Compound  System  Method  Remark  Electric quadrupole interaction constant C_Q(⁶⁷Zn) [MHz]
amorphous InGaZnO4  Zn atom (bonded to 4 O; 4.00 Å from the defect) at an O vacancy holding two H (charge +2; as one H on metal and a hydroxyl; the missing O was bonded to 2 In, 1 Ga and 1 Zn; nearest metals In at 2.0 Å, Zn at 2.1 Å, Ga at 2.3 Å, In at 2.8 Å and Zn at 3.2 Å)  LAK on r2SCAN geometries  such values missed their lab check; a learned potential made the glass; the sign means little, as η is near 1  -18.2